Sb2RuFeO6 (space group R3) by GGA-PBEsol → net moment 0.38 μB per atom
(100)-oriented Ru5Si3 surface (space group Pbam), 13.0 Å thick film by PET-OMat-S (machine-learned potential) → surface energy 2.42 J/m²